First-principles data

TaNb2WCo8 [P3m1], V substituting for Nb (next to 12 Co, 1 Nb and 3 W), 1 in 6
functional: r²SCAN+SOC
remark: doubtful: it includes the strain energy of another functional's geometry
energy of substitution: 0.31 eV

orthorhombic GeMnY [Pnma], Zn<sub>Mn</sub> defect, 1 of 8 replaced
functional: HSE06
remark: doubtful: it includes the strain energy of another functional's geometry
energy of substitution: -0.33 eV

L10 AuCu [P4/mmm], Pb substituting for Au, 1 in 16
functional: r²SCAN
remark: doubtful: two programs disagree under PBEsol
energy of substitution: 0.99 eV

monoclinic KNaNb<sub>2</sub>O<sub>6</sub> [Pm], N<sub>O</sub> defect (site 1 of 6), 1 of 24 replaced
functional: HSE06
remark: doubtful: it includes the strain energy of another functional's geometry
energy of substitution: 5.30 eV

triclinic GaIn<sub>4</sub>P<sub>2</sub>Sb<sub>3</sub> [P1], Zn<sub>In</sub> defect (site 1 of 4), 1 of 16 replaced
functional: vdW-DF-C09
remark: doubtful: it includes the strain energy of another functional's geometry
energy of substitution: 0.23 eV

orthorhombic Br<sub>4</sub>KPdRb [Pmmm], I<sub>Br</sub> defect, 1 of 16 replaced
functional: rev-vdW-DF2
remark: doubtful: it includes the strain energy of another functional's geometry
energy of substitution: 0.37 eV

CaC2-type C<sub>2</sub>Y, O<sub>C</sub> defect, 1 of 16 replaced
functional: r²SCAN+rVV10
energy of substitution: -2.29 eV

monoclinic CSi<sub>5</sub> [P2/m], O<sub>C</sub> defect, 1 of 4 replaced
functional: r²SCAN
energy of substitution: -1.60 eV

hexagonal Nb<sub>3</sub>Te<sub>4</sub> [P6<sub>3</sub>/m], Au<sub>Nb</sub> defect, 1 of 12 replaced
functional: PBEsol
energy of substitution: 1.77 eV

tetragonal Ge<sub>2</sub>Ni<sub>2</sub>Zr [I4/mmm], Al<sub>Ge</sub> defect, 1 of 10 replaced
functional: PBEsol
energy of substitution: 0.31 eV

tetragonal La<sub>2</sub>MgZn [P4/mmm], Y<sub>La</sub> defect, 1 of 16 replaced
functional: HSE06
energy of substitution: 0.08 eV

stannite-type Cu2HgSnTe4, bromine substituting for tellurium (Br_{Te}), substitution level 1/16
functional: PBEsol
energy of substitution: -0.08 eV

chalcopyrite ZnGeP2 [I-42d], Cu substituting for Zn, 1 in 10
functional: optB88-vdW
remark: doubtful: it includes the strain energy of another functional's geometry
energy of substitution: 0.83 eV

tetragonal Cu<sub>2</sub>Ge<sub>2</sub>Np [I4/mmm], Ag<sub>Cu</sub> defect, 1 of 10 replaced
functional: SevenNet-0 (machine-learned potential)
energy of substitution: 0.23 eV

antiperovskite Ba<sub>3</sub>OSn [Pm-3m], S<sub>O</sub> defect, 1 of 8 replaced
functional: GAM
energy of substitution: 1.59 eV

cubic CoGeIrMn [F-43m], Fe<sub>Ir</sub> defect, 1 of 8 replaced
functional: GAM
remark: doubtful: it includes the strain energy of another functional's geometry
energy of substitution: 0.85 eV

trigonal AuIn<sub>2</sub> [P31m], Pt<sub>Au</sub> defect (site 1 of 2), 1 of 9 replaced
functional: PBEsol
energy of substitution: -0.72 eV

Na3Mn2SbO6 [C2/m], Zn substituting for Mn, 1 in 6
functional: r²SCAN
energy of substitution: 0.72 eV

K2NiF4-type Ca<sub>2</sub>O<sub>4</sub>Si, Pt<sub>Ca</sub> defect, 1 of 10 replaced
functional: HSE06
remark: doubtful: it includes the strain energy of another functional's geometry
energy of substitution: 8.46 eV

hexagonal InZr<sub>5</sub> [P-62m], Pb<sub>In</sub> defect, 1 of 6 replaced
functional: PBEsol
energy of substitution: 0.26 eV

InP, Re<sub>In</sub> defect, 1 of 16 replaced
functional: HSE06
remark: doubtful: it includes the strain energy of another functional's geometry
energy of substitution: 2.34 eV

BaSb2B2O7 [R32], Al substituting for B, 1 in 6
functional: r²SCAN
energy of substitution: -1.64 eV

monoclinic CaO<sub>3</sub>Se [P2<sub>1</sub>/c], P<sub>O</sub> defect (site 2 of 3), 1 of 24 replaced
functional: SOGGA
remark: doubtful: it includes the strain energy of another functional's geometry
energy of substitution: 5.59 eV

monoclinic Hf<sub>4</sub>Pd<sub>3</sub>Rh [Pm], Zn<sub>Pd</sub> defect (site 2 of 3), 1 of 12 replaced
functional: PET-OMat-S (machine-learned potential)
energy of substitution: 1.22 eV